DFT results

bare α-Al2O3(0001), ordered monolayer of the phosphonic acid C10H6F17O3P (R-PO(OH)2 → RPO3H* + H*, R = 1H,1H,2H,2H-perfluorodecyl, H* on a surface anion), 2.04 molecules per nm², 2 per cell; rev-vdW-DF2 (remark: protons moved, so the layer isn't quite the equation's product; includes a rearrangement of the surface); number of tail bonds in the gauche conformation 0 per cell; average number of bonds formed with the substrate 3 per molecule; bond length ⟨r(O_mol–Al_surf)⟩ 1.84 Å
unmodified molybdenum (110), ordered monolayer of the thiol C18H38S (R-SH → RS* + ½ H2, R = octadecyl), packing density 3.58 molecules/nm², 1 per supercell; rev-vdW-DF2; number of tail bonds in the gauche conformation 0 per cell; average number of bonds formed with the substrate 3 per molecule; bond length ⟨r(S_mol–Mo_surf)⟩ 2.47 Å
bare Cu(111), ordered monolayer of the alkyne C6H10 (R-C≡CH → RCC* + ½ H2, R = butyl), 5.21 molecules per nm², 2 per cell; rev-vdW-DF2; number of tail bonds in the gauche conformation 0 per cell; average number of bonds formed with the substrate 4 per molecule; bond length ⟨r(C_mol–Cu_surf)⟩ 2.11 Å
pristine (101) face of TiO2 in the anatase structure, ordered monolayer of the phosphonic acid C8H19O3P (R-PO(OH)2 → RPO3H* + H*, R = octyl, H* on a surface anion), packing density 2.58 molecules/nm², 1 per supercell; rev-vdW-DF2; number of tail bonds in the gauche conformation 0 per cell; average number of bonds formed with the substrate 2 per molecule; bond length ⟨r(O_mol–Ti_surf)⟩ 2.04 Å
unmodified tungsten (110), ordered monolayer of the alcohol C8H18O (R-OH → RO* + ½ H2, R = octyl), packing density 3.54 molecules/nm², 1 per supercell; rev-vdW-DF2; number of tail bonds in the gauche conformation 0 per cell; average number of bonds formed with the substrate 3 per molecule; bond length ⟨r(O_mol–W_surf)⟩ 2.20 Å
unmodified cobalt (0001), ordered monolayer of the thiol C8H18S (R-SH → RS* + ½ H2, R = octyl), packing density 5.44 molecules/nm², 2 per supercell; rev-vdW-DF2; number of tail bonds in the gauche conformation 0 per cell; average number of bonds formed with the substrate 3 per molecule; bond length ⟨r(S_mol–Co_surf)⟩ 2.32 Å
pristine m-WO3(001), ordered monolayer of the carboxylic acid C9H18O2 (R-COOH → RCOO* + H*, R = octyl, H* on a surface anion), packing density 1.84 molecules/nm², 1 per supercell; rev-vdW-DF2 (remark: protons moved, so the layer isn't quite the equation's product); number of tail bonds in the gauche conformation 0 per cell; average number of bonds formed with the substrate 1 per molecule; O_ads–W_surf bond distance 2.20 Å
pristine m-HfO2(001), ordered monolayer of the thiol C12H23F3S (R-SH → RS* + H*, R = 12,12,12-trifluorododecyl, H* on a surface anion), packing density 2.53 molecules/nm², 2 per supercell; rev-vdW-DF2 (remark: includes a rearrangement of the surface); number of tail bonds in the gauche conformation 0 per cell; average number of bonds formed with the substrate 1.5 per molecule; bond length ⟨r(S_mol–Hf_surf)⟩ 2.79 Å
clean (100) facet of TiN, ordered monolayer of the sulfonic acid C12H26O3S (R-SO3H → RSO3* + ½ H2, R = dodecyl), packing density 3.74 molecules/nm², 1 per supercell; rev-vdW-DF2; number of tail bonds in the gauche conformation 0 per cell; average number of bonds formed with the substrate 2 per molecule; bond length ⟨r(O_mol–Ti_surf)⟩ 2.08 Å